At the transition-state theory on rev-vdW-DF2//r2SCAN+rVV10 level, the reaction O-H* + HfCl4 → O-HfCl3* + HCl at a full inhibitor layer of (dimethylamino)trimethylsilane (bound by SiMe3(NMe2) + H* → SiC3H9* + C2H7N; 2.8 per nm²), less one molecule per cell, on amorphous SiO₂ film surface with an areal OH density of 4.1/nm² (1.45 nm² cell, gas at 10 Pa) (remark: not checked against measurements; one patch of a glass that a learned potential made; the slab has a lower form; with estimated vibrations) shows a lg(r_net / s⁻¹) per site, competing pathways excluded, T = 150 °C of 1.0, a lg(r_net / s⁻¹) per site, competing pathways excluded, T = 250 °C of 0.7 and a lg(r_net / s⁻¹) per site, competing pathways excluded, T = 350 °C of 0.6. According to r2SCAN+rVV10, the ligand transfer F* + Sn(acac)2 → acac* + SnF(acac), which hands acac to a top Zn atom (originally bonded to 4 F and 1 O) on fluorinated wurtzite ZnO(10-10), with 11.9 F per nm² (1.34 nm² cell) (remark: not checked against measurements; the surface is metastable, as it has a lower form) has a pre-reaction adsorption energy, negative for a bound state of -1.69 eV, an energy of the adsorbed product state with respect to the separated reactants of -2.52 eV and an energy of reaction from isolated reactants to desorbed products, with the surface in its most stable structure found of -1.03 eV. At the r2SCAN ΔSCF on r2SCAN+rVV10 geometries level, a surface Hf atom (bonded to 6 O, and to O of the adsorbate; 1.3 Å below the adsorbate-free surface's top heavy atom) beside intact adsorbed MeOH on clean (-111) face of HfO₂ in the monoclinic phase (coverage 0.76 per nm²) (remark: its lab check passed, but had no case like this; less sure for a transition metal in a compound) shows a XPS chemical shift of Hf 4f7/2 from the substrate component of 0.08 eV, a Hf 4f7/2 CLS in the initial-state approximation, relative to the substrate peak of -0.02 eV and a final-state contribution to the Hf 4f7/2 core-level shift relative to the substrate peak of 0.10 eV. At the LAK on r2SCAN geometries level, an O atom (bonded to 3 Ga and 1 Zn; 2.46 Å from the defect) at an O vacancy holding one H (charge -1; as H on metal; the missing O was bonded to 1 Ga and 3 Zn; nearest metals Zn at 2.0 Å, Ga at 2.0 Å, In at 2.1 Å, Zn at 2.8 Å and Ga at 2.9 Å) in a-InGaZnO₄ model prepared by cooling at 3 K/ps (remark: such values missed their lab check; a learned potential made the glass; metals trap two of the electrons, and in HSE06 such forms are almost never as stable as charge +1) shows a ¹⁷O quadrupole coupling C_Q (eQV_zz/h) of -2.98 MHz. According to RPBE ΔSCF on r2SCAN+rVV10 geometries, a C atom (bonded to 3 H and N, and to Mo of the surface) of intact adsorbed Ta(NMe2)5 on bare (110)-oriented molybdenum surface (coverage 0.89 per nm²) (remark: its lab check passed, but had no case like this; partly dissociated, with a bond stretched by over 18%; at best metastable, as a reacted form is lower) has a C 1s core-level binding energy relative to E_F (calibrated against one experimental peak) of 285.38 eV. According to RPBE, boron at the (11-23)[1-100] symmetric tilt grain boundary in hcp ruthenium (one solute atom per 0.83 nm²) (remark: the same calculation in r2SCAN missed its lab check) has a min E_seg vs. interstitial solute in bulk Ru (E_seg < 0: segregation favored) of -1.94 eV. According to r2SCAN+rVV10, one Li atom on free-standing pristine monolayer 1H-MoS2 (at the transition state for passing through) has a structural deformation energy of the sheet of 2.78 eV. At the LC-ωPBE-D3(BJ)/SMD//B3LYP-D4 level, the aqueous cleavage of the Si-N bond of Si(OSi(OH)3)(OH)2-NHSiH3 (a cluster model of nitride with silica on it) by F⁻ (3 further explicit waters, etchant at 1 mol/L, associative path) (remark: this method missed its lab check; the change with temperature is unreliable; ωB97M-V's Si-N barriers are far below those from measured etch rates) shows a lg(k/s⁻¹) per bond from Eyring theory at 80 °C and c(etchant) = 1 mol/L of 1.7.